Computed values

Calculations on Mn4AgC2As (P-6m2) with DFT-PBEsol (remark: doubtful) yield an average DOS within approximately ±0.2 eV of the Fermi level of 0.550 states/eV per atom. Calculations on Pd4CuIn5 (P3m1) ((0001)-plane biaxial strain: +2%) with DFT-PBEsol yield an average DOS within approximately ±0.2 eV of the Fermi level of 0.431 states/eV per atom, a total energy per atom referenced to zero strain of 3.030 meV/atom and an average in-plane stress (tensile positive) of 1.153 GPa. Calculations on Zr3Rh2PdAl3 (P-62m) with DFT-PBEsol yield an average DOS within approximately ±0.2 eV of the Fermi level of 0.495 states/eV per atom. Calculations on Co4AgFe (Pmm2) with LAK yield an average DOS within approximately ±0.2 eV of the Fermi level of 0.621 states/eV per atom, a spin polarization near the Fermi level of -58.77 % and a maximum local spin moment of 3.027 μB. Calculations on CrNbF6 (P4/mmm) (spin-restricted) with optB88-vdW yield an average DOS within approximately ±0.2 eV of the Fermi level of 1.256 states/eV per atom and an energy relative to the FM-initialized state of 1635 meV per Cr atom. With DFT-HSE06, we obtain for MoCo4Al5 (P4/mmm) ((001)-plane biaxial strain: +1.2%) an average DOS within approximately ±0.2 eV of the Fermi level of 0.291 states/eV per atom, a total energy per atom referenced to zero strain of 4.312 meV/atom and an average in-plane stress (tensile positive) of 4.706 GPa. With DFT-r2SCAN, we obtain for Nb6MoRu (I4/mmm) (+1.2% shear strain between [110] and [001]) an average DOS within approximately ±0.2 eV of the Fermi level of 0.619 states/eV per atom, a total energy per atom referenced to zero strain of 0.449 meV/atom and a shear stress σ_s of 0.773 GPa. Calculations on Nb2CoCu (I4/mmm) ([110] axis strained uniaxially by -1.5%) with DFT-r2SCAN yield an average DOS within approximately ±0.2 eV of the Fermi level of 0.826 states/eV per atom, a total energy per atom referenced to zero strain of 2.818 meV/atom and a stress along the uniaxial loading direction (positive for tension) of -4.260 GPa. With DFT-PBEsol, we obtain for CoSn2 (I4/mcm) ((100)-plane biaxial strain: +0.8%) an average DOS within approximately ±0.2 eV of the Fermi level of 0.509 states/eV per atom, a total energy per atom referenced to zero strain of 1.779 meV/atom and an average in-plane stress (tensile positive) of 1.934 GPa. With DFT-r2SCAN, we obtain for Ru2CoNiAl4 (P4mm) an average DOS within approximately ±0.2 eV of the Fermi level of 0.522 states/eV per atom, a polycrystalline shear modulus in the Voigt-Reuss-Hill approximation of 117.8 GPa, an aggregate Young's modulus Y (VRH) of 295.4 GPa, a second-order elastic constant C11 of 319.8 GPa, a second-order elastic constant C12 of 139.3 GPa and a second-order elastic constant C13 of 132.4 GPa. Calculations on Ti4C3Pb (R-3m) with DFT-r2SCAN yield an average DOS within approximately ±0.2 eV of the Fermi level of 0.446 states/eV per atom. With HSE12s, we obtain for Pd5NiGe4 (Pm) ([100] axis strained uniaxially by +1.5%) an average DOS within approximately ±0.2 eV of the Fermi level of 0.154 states/eV per atom, a total energy per atom referenced to zero strain of 1.203 meV/atom and a stress along the uniaxial loading direction (positive for tension) of 1.626 GPa.